[HSE06 + spin-orbit coupling] GaAs/In0.25Al0.5Ga0.25As0.1875P0.8125 (substrate: GaAs(001)): CBO (In0.25Al0.5Ga0.25As0.1875P0.8125 relative to GaAs) = 0.0991 eV, VBO (GaAs relative to In0.25Al0.5Ga0.25As0.1875P0.8125) = 0.601 eV, calculated band gap Eg of GaAs = 1.30 eV, calculated band gap Eg of In0.25Al0.5Ga0.25As0.1875P0.8125 = 2.00 eV
[r2SCAN+rVV10] Pbam Pb3O4(110) on P63/mmc MoSe2(0001): work of interfacial separation = 0.338 J/m^2, shortest film–substrate distance = 3.46 Å, interfacial dipole energy = -0.0722 eV
[r2SCAN+rVV10] film of Fd-3m MgAl2O4 (111) on P4_2/mnm SnO2 (101), fit 2: work of interfacial separation = 1.88 J/m^2, shortest film–substrate distance = 1.77 Å, interfacial dipole energy = -2.08 eV
[r2SCAN+rVV10 with HSE06 band edges] P6_3/mmc GaS (0001)/Fm-3m Li2S (111) interface: VBO (GaS relative to Li2S) = -0.780 eV, CBO (GaS relative to Li2S) = -2.83 eV
[r2SCAN+rVV10 with HSE06 band edges] Pnma SrGd2O4(001) on Fd-3m Si(111) (remark: 4f levels left out): VBO (SrGd2O4 relative to Si) = -3.53 eV, CBO (SrGd2O4 relative to Si) = 0.438 eV
[HSE06 with r2SCAN's spin-orbit shift] MoSe2/WSeTe van der Waals heterostructure: calculated band gap Eg of WSeTe = 1.49 eV, calculated band gap Eg of MoSe2 = 1.79 eV
[r2SCAN+rVV10 with HSE06 band edges] CuPd (110) deposited on LaAlO3 (11−20) (rhombohedral perovskite type): n-type SBH = 1.93 eV
[r2SCAN+rVV10 with HSE06 band edges] Au (111) deposited on NaCl (001) (rock salt type): n-type SBH = 3.73 eV
[r2SCAN+rVV10 with HSE06 band edges] Im-3m Nb (100)/P6_3/mmc ScAl3C3 (10-10) interface (remark: this method failed a lab check: a barrier's change between two metals on one substrate): n-type SBH = 0.216 eV, p-type SBH = 0.514 eV
[r2SCAN+rVV10 with HSE06 band edges] R-3m B6O (0001)/P6_3/mmc WS2 (0001) interface: VBO (B6O relative to WS2) = -2.11 eV, CBO (B6O relative to WS2) = -0.807 eV
[r2SCAN+rVV10] film of Fm-3m Mg2Si (110) on Immm Rb2PtS2 (011): work of interfacial separation = 0.450 J/m^2, shortest film–substrate distance = 2.76 Å, interfacial dipole energy = 2.78 eV
[r²SCAN] Hf3V on amorphous ZrO2 (remark: a learned potential made the glass; this method failed a lab check: effective work function on HfO₂): effective work function (EWF) = 3.74 eV